DFT results

r2SCAN+rVV10 gives F-substituted 4H-SiC(0001):OH (initially one OH per top-layer Si, 3.1 OH nm⁻² replaced) (in-plane supercell area: 0.98 nm2) (remark: from a provisional projection; on the hexagonally stacked one of this polytype's two terraces; the starting surface has a lower form) an average F–Si ICOHP of added F bonded to 1 Si of -8.72 eV and an average F–Si ICOBI of added F atoms coordinated to 1 Si of 0.66.
r2SCAN+rVV10 predicts that Si(100) 2×1 with both atoms of every dimer bearing one H, and F in place of 1.7 H per nm² (in-plane supercell area: 1.18 nm2) (remark: from a provisional projection) has an average F–Si ICOHP of added F bonded to 1 Si of -7.96 eV and an average F–Si ICOBI of added F atoms coordinated to 1 Si of 0.65.
r2SCAN+rVV10 predicts that α-cristobalite SiO2(101) with 4.9 single silanols per nm², after replacing 0.6 OH per nm² by F (1.63 nm² cell) (remark: from a provisional projection) has an average F–Si ICOHP of added F bonded to 1 Si of -8.96 eV and an average F–Si ICOBI of added F atoms coordinated to 1 Si of 0.66.
r2SCAN+rVV10 gives initially bare Si0.5Ge0.5(100), with buckled dimers (p(2×2)), after adsorbing 3.3 F per nm² (in-plane supercell area: 1.23 nm2) (remark: from a provisional projection; one random arrangement of the alloy) an average F–Si ICOHP of added F bonded to 1 Si of -8.00 eV and an average F–Si ICOBI of added F atoms coordinated to 1 Si of 0.66.
r2SCAN+rVV10 predicts that a rearranged form of bare β-Si3N4(0001), after replacing 0.7 N per nm² by 3 F each (1.50 nm² cell) (remark: a rebuilt layer, which a real surface needn't reach; from a provisional projection) has an average F–Si ICOHP of added F bonded to 1 Si of -8.98 eV and an average F–Si ICOBI of added F atoms coordinated to 1 Si of 0.68.
r2SCAN+rVV10 gives the initially bare NiSi(010) surface (Pnma, shortest axis b) at an adsorbed F coverage of 0.9 nm⁻² (in-plane supercell area: 1.13 nm2) (remark: a rebuilt layer, which a real surface needn't reach; from a provisional projection; the starting surface has a lower form) an average F–Si ICOHP of added F bonded to 1 Si of -7.78 eV and an average F–Si ICOBI of added F atoms coordinated to 1 Si of 0.61.